When the gas-phase reaction BCl3(py) → BCl3 + pyridine (py: pyridine) is calculated with ωB97M-V//PBE0-D3(BJ) (remark: this method missed its lab check), the reaction Gibbs free energy at 700 K and 1 bar is -11 kJ mol⁻¹.